We ran r²SCAN with half a core hole on an O atom (neighbours Zn at 1.87 Å (which has 4 O), In at 2.07 Å (6 O), In at 2.18 Å (5 O), In at 2.60 Å (6 O)) in amorphous InGaZnO4 (defect-free, quenched sample 2, 1 eV broadening, energy scale calibrated to ZnO's measured peak) (remark: not checked against measurements; a learned potential made the glass) and found that its O K-edge absorption intensity at the top of peak 1 of 3 (as a cross section) is 1.13 Mb, its peak absorption cross section at the oxygen K edge (2nd peak out of 3) is 0.77 Mb and its O K-edge XAS peak height (absolute cross section, 3rd of 3 peaks) is 0.89 Mb.